First-principles data

When methanethiol adsorbed on bare TiN(100) (1.16 nm² cell) is calculated with r2SCAN+rVV10, the minimum interatomic distance between S of the adsorbed molecule and Ti of the substrate surface is 2.66 angstrom and the Bader charge of the adsorbate is -0.01 e.